We ran r2SCAN+rVV10 on CoRuSe₂ (P4̄m2) and found that its Co 3d contribution to N(EF) in states per eV per Co atom is 0.46, its Ru 4d contribution to N(EF) in states per eV per Ru atom is 0.44 and its Se 4p contribution to N(EF) in states per eV per Se atom is 0.22.
We ran r2SCAN on Ti₄Al₅ (I4/mmm) and found that its Ti 3d contribution to N(EF) in states per eV per Ti atom is 1.22 and its Al 3p contribution to N(EF) in states per eV per Al atom is 0.25.
When MnRh₂As (Immm) is calculated with r2SCAN, the Mn 3d contribution to N(EF) in states per eV per Mn atom is 0.21, the Rh 4d contribution to N(EF) in states per eV per Rh atom is 0.35, the As 4s contribution to N(EF) in states per eV per As atom is 0.061 and the As 4p contribution to N(EF) in states per eV per As atom is 0.19.
We ran r2SCAN+U on Ba₂NiRuO₆ (P6₃/mmc) and found that its Ba 5d contribution to N(EF) in states per eV per Ba atom is 0.032, its Ni 3d contribution to N(EF) in states per eV per Ni atom is 0.073, its Ru 4d contribution to N(EF) in states per eV per Ru atom is 0.99 and its O 2p contribution to N(EF) in states per eV per O atom is 0.30.
When La₃InSn₆ (Cmmm) is calculated with r2SCAN, the La 5d contribution to N(EF) in states per eV per La atom is 0.42, the La 4f contribution to N(EF) in states per eV per La atom is 0.12, the In 5s contribution to N(EF) in states per eV per In atom is 0.18, the In 5p contribution to N(EF) in states per eV per In atom is 0.19, the Sn 5s contribution to N(EF) in states per eV per Sn atom is 0.046 and the Sn 5p contribution to N(EF) in states per eV per Sn atom is 0.42.
When K₃Fe₂Cl₈ (P1̄) is calculated with r2SCAN+U+rVV10, the Fe 3d contribution to N(EF) in states per eV per Fe atom is 3.86 and the Cl 3p contribution to N(EF) in states per eV per Cl atom is 0.22.
We ran r2SCAN on Zr3Al3N (Fd-3m) and found that its Zr 4d contribution to N(EF) in states per eV per Zr atom is 0.76, its Al 3p contribution to N(EF) in states per eV per Al atom is 0.21 and its N 2p contribution to N(EF) in states per eV per N atom is 0.12.
When Au6InSb (P4/mmm) is calculated with r2SCAN, the Au 5d contribution to N(EF) in states per eV per Au atom is 0.090, the In 5s contribution to N(EF) in states per eV per In atom is 0.19, the In 5p contribution to N(EF) in states per eV per In atom is 0.39, the Sb 5s contribution to N(EF) in states per eV per Sb atom is 0.10 and the Sb 5p contribution to N(EF) in states per eV per Sb atom is 0.54.
We ran r2SCAN on CuZn₃Ga (Cmcm) and found that its Cu 3d contribution to N(EF) in states per eV per Cu atom is 0.054, its Zn 3d contribution to N(EF) in states per eV per Zn atom is 0.008, its Ga 4s contribution to N(EF) in states per eV per Ga atom is 0.067 and its Ga 4p contribution to N(EF) in states per eV per Ga atom is 0.27.
We ran r2SCAN on Ca₂NbPt₄Ge₃ (P4̄m2) and found that its Ca 3d contribution to N(EF) in states per eV per Ca atom is 0.41, its Nb 4d contribution to N(EF) in states per eV per Nb atom is 1.68, its Pt 5d contribution to N(EF) in states per eV per Pt atom is 0.49, its Ge 4s contribution to N(EF) in states per eV per Ge atom is 0.042 and its Ge 4p contribution to N(EF) in states per eV per Ge atom is 0.52.
When Sr₂Cu₄AlGe₃ (P4̄m2) is calculated with r2SCAN, the Sr 4d contribution to N(EF) in states per eV per Sr atom is 0.42, the Cu 3d contribution to N(EF) in states per eV per Cu atom is 0.15, the Al 3p contribution to N(EF) in states per eV per Al atom is 0.43, the Ge 4s contribution to N(EF) in states per eV per Ge atom is 0.042 and the Ge 4p contribution to N(EF) in states per eV per Ge atom is 0.54.
When Hf₂Zr₆Co₃Au (C222) is calculated with r2SCAN, the Hf 5d contribution to N(EF) in states per eV per Hf atom is 0.94, the Zr 4d contribution to N(EF) in states per eV per Zr atom is 1.09, the Co 3d contribution to N(EF) in states per eV per Co atom is 0.69 and the Au 5d contribution to N(EF) in states per eV per Au atom is 0.11.
When La₂Zr₃Sn₄ (P2₁/c) is calculated with r2SCAN, the La 5d contribution to N(EF) in states per eV per La atom is 0.83, the La 4f contribution to N(EF) in states per eV per La atom is 0.069, the Zr 4d contribution to N(EF) in states per eV per Zr atom is 1.15, the Sn 5s contribution to N(EF) in states per eV per Sn atom is 0.008 and the Sn 5p contribution to N(EF) in states per eV per Sn atom is 0.13.
We ran r2SCAN+rVV10 on TiTa₂Te₆ (C2/m) and found that its Ti 3d contribution to N(EF) in states per eV per Ti atom is 0.89, its Ta 5d contribution to N(EF) in states per eV per Ta atom is 1.45, its Te 5s contribution to N(EF) in states per eV per Te atom is 0.007 and its Te 5p contribution to N(EF) in states per eV per Te atom is 0.24.
When CaCuGa₄ (Cmcm) is calculated with r2SCAN, the Ca 3d contribution to N(EF) in states per eV per Ca atom is 0.23, the Cu 3d contribution to N(EF) in states per eV per Cu atom is 0.070, the Ga 4s contribution to N(EF) in states per eV per Ga atom is 0.071 and the Ga 4p contribution to N(EF) in states per eV per Ga atom is 0.20.
We ran r2SCAN on Ni₂PdGe₂ (Immm) and found that its Ni 3d contribution to N(EF) in states per eV per Ni atom is 0.46, its Pd 4d contribution to N(EF) in states per eV per Pd atom is 0.23, its Ge 4s contribution to N(EF) in states per eV per Ge atom is 0.060 and its Ge 4p contribution to N(EF) in states per eV per Ge atom is 0.31.
When Ba2Sr2Pd3 (C2/m) is calculated with r2SCAN, the Ba 5d contribution to N(EF) in states per eV per Ba atom is 0.38, the Sr 4d contribution to N(EF) in states per eV per Sr atom is 0.35 and the Pd 4d contribution to N(EF) in states per eV per Pd atom is 0.052.
When Y₂NiIr₄Si₃ (P4̄m2) is calculated with r2SCAN, the Y 4d contribution to N(EF) in states per eV per Y atom is 0.51, the Ni 3d contribution to N(EF) in states per eV per Ni atom is 0.91, the Ir 5d contribution to N(EF) in states per eV per Ir atom is 0.35 and the Si 3p contribution to N(EF) in states per eV per Si atom is 0.28.
When Co4NiRh (P-1) is calculated with r2SCAN, the Co 3d contribution to N(EF) in states per eV per Co atom is 0.85, the Ni 3d contribution to N(EF) in states per eV per Ni atom is 0.82 and the Rh 4d contribution to N(EF) in states per eV per Rh atom is 0.65.
When PtInGe (C2/m) is calculated with r2SCAN, the Pt 5d contribution to N(EF) in states per eV per Pt atom is 0.20, the In 5s contribution to N(EF) in states per eV per In atom is 0.089, the In 5p contribution to N(EF) in states per eV per In atom is 0.25, the Ge 4s contribution to N(EF) in states per eV per Ge atom is 0.051 and the Ge 4p contribution to N(EF) in states per eV per Ge atom is 0.31.
When Sc₂CoNiGa (Imm2) is calculated with r2SCAN, the Sc 3d contribution to N(EF) in states per eV per Sc atom is 0.56, the Co 3d contribution to N(EF) in states per eV per Co atom is 0.73, the Ni 3d contribution to N(EF) in states per eV per Ni atom is 0.35, the Ga 4s contribution to N(EF) in states per eV per Ga atom is 0.035 and the Ga 4p contribution to N(EF) in states per eV per Ga atom is 0.47.
We ran r2SCAN on ZrCr₃ (R3̄m) and found that its Zr 4d contribution to N(EF) in states per eV per Zr atom is 0.60 and its Cr 3d contribution to N(EF) in states per eV per Cr atom is 0.40.
When Sc₃NiCu₂Al₃ (P6̄2m) is calculated with r2SCAN, the Sc 3d contribution to N(EF) in states per eV per Sc atom is 0.75, the Ni 3d contribution to N(EF) in states per eV per Ni atom is 0.34, the Cu 3d contribution to N(EF) in states per eV per Cu atom is 0.085 and the Al 3p contribution to N(EF) in states per eV per Al atom is 0.40.
We ran r2SCAN on Au₆InSn (P4/mmm) and found that its Au 5d contribution to N(EF) in states per eV per Au atom is 0.085, its In 5s contribution to N(EF) in states per eV per In atom is 0.16, its In 5p contribution to N(EF) in states per eV per In atom is 0.34, its Sn 5s contribution to N(EF) in states per eV per Sn atom is 0.11 and its Sn 5p contribution to N(EF) in states per eV per Sn atom is 0.49.
When LaScMgGe2 (I-4m2) is calculated with r2SCAN, the La 5d contribution to N(EF) in states per eV per La atom is 0.48, the La 4f contribution to N(EF) in states per eV per La atom is 0.051, the Sc 3d contribution to N(EF) in states per eV per Sc atom is 0.49, the Ge 4s contribution to N(EF) in states per eV per Ge atom is 0.011 and the Ge 4p contribution to N(EF) in states per eV per Ge atom is 0.12.
When MoFeGaC (P3̄m1) is calculated with r2SCAN, the Mo 4d contribution to N(EF) in states per eV per Mo atom is 0.70, the Fe 3d contribution to N(EF) in states per eV per Fe atom is 0.78, the Ga 4s contribution to N(EF) in states per eV per Ga atom is 0.031, the Ga 4p contribution to N(EF) in states per eV per Ga atom is 0.10 and the C 2p contribution to N(EF) in states per eV per C atom is 0.080.
When dipalladium silicide (P4/nmm) is calculated with r2SCAN, the Pd 4d contribution to N(EF) in states per eV per Pd atom is 0.080 and the Si 3p contribution to N(EF) in states per eV per Si atom is 0.17.
We ran r2SCAN on Y₃Co₂Si₇ (Amm2) and found that its Y 4d contribution to N(EF) in states per eV per Y atom is 0.50, its Co 3d contribution to N(EF) in states per eV per Co atom is 0.80 and its Si 3p contribution to N(EF) in states per eV per Si atom is 0.25.
When LaIrSn₂ (Cmcm) is calculated with r2SCAN, the La 5d contribution to N(EF) in states per eV per La atom is 0.35, the La 4f contribution to N(EF) in states per eV per La atom is 0.073, the Ir 5d contribution to N(EF) in states per eV per Ir atom is 0.31, the Sn 5s contribution to N(EF) in states per eV per Sn atom is 0.049 and the Sn 5p contribution to N(EF) in states per eV per Sn atom is 0.19.
We ran r2SCAN on ScPdPtAg (Pmmm) and found that its Sc 3d contribution to N(EF) in states per eV per Sc atom is 0.12, its Pd 4d contribution to N(EF) in states per eV per Pd atom is 0.029, its Pt 5d contribution to N(EF) in states per eV per Pt atom is 0.065 and its Ag 4d contribution to N(EF) in states per eV per Ag atom is 0.039.
We ran r2SCAN on U₃Pd₂₀Si₆ (Fm3̄m) and found that its U 6d contribution to N(EF) in states per eV per U atom is 0.36, its U 5f contribution to N(EF) in states per eV per U atom is 1.39, its Pd 4d contribution to N(EF) in states per eV per Pd atom is 0.13 and its Si 3p contribution to N(EF) in states per eV per Si atom is 0.23.
We ran r2SCAN on La₆TaO₁₂ (R3̄) and found that its La 5d contribution to N(EF) in states per eV per La atom is 0.037, its La 4f contribution to N(EF) in states per eV per La atom is 0.083, its Ta 5d contribution to N(EF) in states per eV per Ta atom is 0.009 and its O 2p contribution to N(EF) in states per eV per O atom is 0.73.